DFT results

TiSnSe4 (No. 12), (100) in-plane biaxial strain of +2.4% by HSE06+D3(BJ) → density of states N(E) averaged over approximately EF ± 0.2 eV 0.136 states/eV per atom, energy relative to the unstrained structure 10.68 meV atom⁻¹, average in-plane stress (tensile positive) 2.977 GPa